Simulation summary

F-terminated m-HfO2(-111) (18.3 F nm⁻²), ligand transfer F* + CH3COOH → CH3COO* + HF, which hands CH3COO to a top Hf atom (originally bonded to 5 F and 3 O), 1.31 nm^2 surface supercell by r2SCAN+rVV10 (remark: this method missed its lab check on barriers; a lower path may exist; other bonds change too; the saddle may be that of another motion; the starting site has a lower form; the surface is metastable, as it has a lower form) => activation barrier (from the adsorbed state) 1.67 eV, transition-state energy (relative to the separated reactants) 0.17 eV, reverse barrier (from the adsorbed products) 0.85 eV
Pd2Al3 (space group P-3m1), free-standing 0.44 nm diameter [10-10] nanowire, 7 atoms per repeat, as Al4Pd3, 300 K, current along the wire by PBEsol on rescaled r2SCAN geometries (remark: not checked against measurements; partly reconstructed from the ideal cut; run without spin, though it may be magnetic) => ballistic conductance 1.63 G₀, ballistic conductance per cross-sectional area 0.835 ×10¹⁵ S/m², ratio to the bulk's ballistic conductance per area 1.47, ratio to the bulk's conductivity (at the same constant relaxation time) 1.26
bare TiN(100) surface, ordered monolayer of the sulfonic acid C10H5F17O3S (R-SO3H → RSO3* + ½ H2, R = 1H,1H,2H,2H-perfluorodecyl), 3.74 molecules/nm², 2 per cell by r2SCAN+rVV10 on rev-vdW-DF2 geometries (remark: not checked against measurements) => reaction energy per molecule (from the uncoated surface and the gas, negative if favourable) -3.86 eV, work function of the uncoated surface 2.78 eV
low-cristobalite SiO2(101) (single-silanol coverage: 4.9 nm⁻²), band of the bend of OH bonded to La and Si (mixed with the bend of OH bonded to Si; Si-O stretch of OH bonded to Si; one mode per cell) at the reacting site before the step La-O-H* + HfCl4 → La-O-HfCl3* + HCl (earlier: LaCp3 binds at O-H and loses Cp as CpH, then H2O replaces the grafted group's Cp with OH, releasing CpH (twice)), supercell cross-section 1.6 nm² by r2SCAN+rVV10 (remark: not checked against measurements; other bonds also changed, which the equation doesn't show) => infrared intensity (per cell, field normal to the surface) 31 km/mol
first transition state for acid hydrolysis with H3O⁺ of the Ge-O bond between Ge(OGeH3)2(OH) and OGeH3 in a GeO2 cluster model, in water, 3 further explicit waters, etchant at 1 mol/L, associative path; at this point: Ge-O forms and H transfer by ωB97M-V/SMD//B3LYP-D4 => Ge-O Wiberg bond order (bond to the leaving group) 0.58, intrinsic atomic orbital charge on the central Ge 1.73 e, intrinsic atomic orbital charge on the leaving O -0.81 e, Ge-O Wiberg bond order (forming bond) 0.20
ZrSiO4 (space group I41/amd), vacancy of O next to a vacancy of Si, charge -1, spin 1/2, about C1 symmetry, nucleus: Zr with 8 O at 1.92 to 2.38 Å, 4.51 Å from the atom with the most spin by PBEsol on HSE06 geometries (remark: this charge is never the stable one; the isotropic part lacks core polarization) => axial ⁹¹Zr hyperfine coupling b (A∥ = a + 2b) -2.00 MHz
Os (space group P63/mmc), interstitial N, most stable site, N next to 4 Os, N taken from NH3 with release of H2 by r2SCAN+rVV10 on rescaled r2SCAN geometries (remark: the same calculation in r2SCAN missed its lab check on heats of solution) => solution energy (without zero-point energy) 4.20 eV, solution energy (with zero-point energy from r2SCAN) 3.83 eV
amorphous HfO2 on amorphous InGaZn4O7, Zn atom (bonded to 2 O at 2.07 to 2.19 Å and 1 Hf at 3.23 Å; 1.7 Å from the defect's centre; 1.9 Å into the amorphous HfO2 from the interface) at an O vacancy (charge 0; 3.1 Å into the amorphous HfO2 from the interface) in a stack by HSE06 ΔSCF (remark: atoms' shifts narrowly missed their lab check; one small model of the interface; includes a wider rearrangement of the stack; includes this model's interface dipole) => core-level Zn 2p binding-energy shift (relative to the mean line inside the amorphous InGaZn4O7 without the defect) -0.74 eV
Lu–Pb pair (neutral atoms, isolated), putative electronic ground state by scalar-relativistic r2SCAN => energy of the next electron configuration found above the lowest (0.45 Å apart) 0.10 eV, energy of the next electron configuration found above the lowest (0.6 Å apart) 0.64 eV, energy of the next electron configuration found above the lowest (0.7 Å apart) 0.04 eV, energy of the next electron configuration found above the lowest (0.8 Å apart) 0.03 eV, energy of the next electron configuration found above the lowest (0.9 Å apart) 0.12 eV, energy of the next electron configuration found above the lowest (1 Å apart) 0.25 eV
TaCl5 on GaN(0001) terminated by a 3:1 mix of NH2 and NH3 on the top Ga atoms, non-dissociative adsorption, θ = 0.95 nm⁻² by HSE06-D3//r2SCAN+rVV10 (remark: not checked against measurements; the slab has an unscreened polarization field) => adsorption energy (negative if bound) -0.82 eV
Cl-modified Mo(100) (7.6 Cl nm⁻² added to the bare surface), recoil ejection of Cl from the surface, momentum imparted along the outward normal to the topmost atom, Cl, held to the surface by 2 Cl-Mo bonds, 0.79 nm² surface cell at 0 K by r²SCAN (remark: this method missed its lab check on differences between elements' cohesive energies) => frozen-atom removal energy (to take neutral Cl far away with every atom frozen) 4.40 eV
rhombohedral LaAlO3, point defect Rh_Al, μ_i = μ_i(pure element) for every species by HSE06 (remark: a hybrid suits this metal reservoir poorly; not checked against measurements) => formation energy with Fermi level in mid gap 6.00 eV, most stable charge with Fermi level in mid gap 0.00 e, formation energy with Fermi level at valence band top (charge +2) 3.85 eV, formation energy with Fermi level at valence band top (charge +1) 4.54 eV, formation energy with Fermi level at valence band top (charge 0) 6.00 eV, formation energy with Fermi level at valence band top (charge -1) 10.48 eV